Simulation summary

Fm-3m KI(100) on I4/mmm Ca4As2O(001) | r²SCAN+rVV10 with HSE06 band edges | VBO (film relative to the substrate): -2.43 eV | CBO (film relative to the substrate): 0.423 eV
ZrCo2Si2 (space group I4/mmm) | r2SCAN | V/N: 13.3 Å3/atom